First-principles data

[MACE-MPA-0 (machine-learned potential)] InBe3PSb2 (space group #187): lowest optical phonon at the zone centre (negative if imaginary) = -259.0 cm⁻¹
[PBEsol] TiSi2O6 (space group #5): lowest optical phonon at the zone centre (negative if imaginary) = 75.18 cm⁻¹, mean electronic relative permittivity = 2.885
[EAM (force field)] AlAuAg (space group #160) (remark: doubtful: it relaxed to a cell whose proportions differ from the given one's by over 8%): lowest optical phonon at the zone centre (negative if imaginary) = 49.31 cm⁻¹
[RPBE] half-Heusler TiPtGe (space group F-43m), +1% biaxial strain in the (111) plane: lowest optical phonon at the zone centre (negative if imaginary) = 179.4 cm⁻¹